Simulation summary

Crystal	Space group	Case	Functional	Result
YScIn2N4	Pmmm	-	DFT (PBEsol)	a-axis lattice constant 3.285 Å; b-axis length 4.705 Å; c-axis length 6.585 Å; ρ 6.846 g/cm^3; mean nearest-neighbour distance 2.299 Å; shortest N nearest-neighbour distance 2.262 Å
Mn2PtO3	P-3m1	with the lattice vectors of Mn2NiO3	DFT (PBEsol)	mean nearest-neighbour distance 2.032 Å; average of the 6 shortest interatomic distances from the Pt site 2.503 Å
PbGeBr4	C2/m	-	PBE0@PBE	theoretical band gap 3.85 eV
ZrGeO4	P4/mmm	-	HSEsol	theoretical Eg (direct) 0.360 eV